Simulation summary

When NiAu2Pb6 (P-62m, no. 189) is calculated with r2SCAN, the net spin moment is 0.0 μB/atom.